When (Li, Ti) co-doped layered hexagonal AlN with 8.33% Li and 16.7% Ti on the cation sites, layers held flat (fully relaxed, single Al36Ti8Li4N48 SQS) is calculated with r2SCAN+rVV10, the average Bader charge per Al atom is 2.52 e, the average Bader charge per Ti atom is 2.06 e, the average Bader charge per Li atom is 0.87 e and the average Bader charge per N atom is -2.31 e.